Simulation summary

r²SCAN predicts that Fe_i diffusion in IrSi (Pnma) (lattice constants ordered as b < a < c) has a Bader charge of Fe (in the lowest state) of -0.20 e, a magnetic moment of Fe (in the lowest state) of 1.79 μB, a relaxation volume (in the lowest state) of 12.2 Å³, a shortest Fe-Si distance (in the lowest state) of 2.19 Å and a shortest Fe-Ir distance (in the lowest state) of 2.50 Å.